Simulation summary

Calculations on a dilute Ta impurity in ordered W0.75Mo0.25 in Fm-3m with r2SCAN yield a solution energy of Ta of -0.60 eV, a tantalum solution energy E_sol at saturation of 0.01 eV and a Ta impurity relaxation volume Ω_rel of 1.6 Å³.
With r2SCAN, we obtain for a dilute Ta solute in YZrN2 in R-3m a solution energy of Ta of -0.76 eV, a tantalum solution energy E_sol at saturation of 0.61 eV and a Ta impurity relaxation volume Ω_rel of -4.3 Å³.
Calculations on a dilute Ta solute in Sc2Co3Ge5 in Cmc21 with r2SCAN yield a solution energy of Ta of -1.03 eV, a tantalum solution energy E_sol at saturation of 0.18 eV and a Ta impurity relaxation volume Ω_rel of -4.2 Å³.
Calculations on a dilute Ta solute in V3GaC in Cmcm with r2SCAN yield a solution energy of Ta of -0.05 eV, a tantalum solution energy E_sol at saturation of 0.30 eV and a Ta impurity relaxation volume Ω_rel of 4.5 Å³.
Calculations on a dilute Ta impurity in AlC2Nb3 in P6_3/mmc with r2SCAN yield a solution energy of Ta of -0.59 eV, a tantalum solution energy E_sol at saturation of -0.05 eV and a Ta impurity relaxation volume Ω_rel of -0.3 Å³.
Calculations on a dilute Ta impurity in C2NTi8 in C2/m with r2SCAN yield a solution energy of Ta of -0.25 eV, a tantalum solution energy E_sol at saturation of -0.25 eV and a Ta impurity relaxation volume Ω_rel of 0.3 Å³.
With r2SCAN, we obtain for a dilute Ta impurity in C4MoTi4 in I4/m a solution energy of Ta of -1.18 eV, a tantalum solution energy E_sol at saturation of 0.10 eV and a Ta impurity relaxation volume Ω_rel of 1.4 Å³.
With r2SCAN, we obtain for a dilute Ta solute in rock-salt HfN in Fm-3m a solution energy of Ta of 0.56 eV, a tantalum solution energy E_sol at saturation of 0.81 eV and a Ta impurity relaxation volume Ω_rel of -2.0 Å³.